Compound & Space group & Method & Result \\
\hline
K2NaAlAs2 & Ibam & AFQMC on the volume (with the RPA's size correction and r2SCAN+rVV10's curve) & volume by AFQMC 26.95 Å³ per atom; bulk modulus by AFQMC 26 GPa \\
CaTiF5 & C2/c & HSE06 & theoretical least direct gap 3.33 eV \\